Computed values

Q: What does r²SCAN give for AcS₂ [Pnma, No. 62]?
A: The net spin moment is 0.0 μB/atom.